ZnAuRu (P4/nmm, No. 129) by r2SCAN → (ρλ)_max (worst transport axis) 33.9 ×10⁻¹⁶ Ω m²